r2SCAN run on amorphous In-Ga oxide (In:Ga = 1:5), Ga atom (bonded to 4 O at 1.81 to 1.95 Å), defect-free, quenched sample 8 (remark: such values missed their lab check; a learned potential made the glass) finished: C_Q(⁷¹Ga) = 19.3 MHz, quadrupolar asymmetry = 0.83